DFT results

beta-B2O3, T/K = 600 by r2SCAN meta-GGA → lattice thermal conductivity 39 W/(m K), isotopically pure lattice thermal conductivity 40 W/(m K), lattice thermal conductivity in 100 nm grains 25 W/(m K), lattice thermal diffusivity 9.2 mm²/s, isochoric heat capacity 4.27 MJ/(m³ K), heat capacity weighted anharmonic linewidth percent of frequency 1.0
Mg2Al2Se3S2 [#164], T/K = 600 by r²SCAN+rVV10 → lattice thermal conductivity (a) 5.6 W/(m K), lattice thermal conductivity (b) 5.6 W/(m K)